DFT results

With r2SCAN+rVV10, we obtain for a surface Mo atom (bonded to 10 Mo, and to 2 C of the adsorbate; level with the adsorbate-free surface's top heavy atom) beside intact adsorbed CoCp2 on adsorbate-free Mo (110) facet (surface coverage 0.89 nm⁻²) (remark: partly dissociated, with a bond stretched by over 18%) a minimum Mo–Mo bond length of 2.64 Å, a length of the longest molybdenum–molybdenum bond of 3.23 Å, a smallest r(Mo–C) to the adsorbed species of 2.24 Å and a longest Mo–C bond length to the adsorbate of 2.53 Å.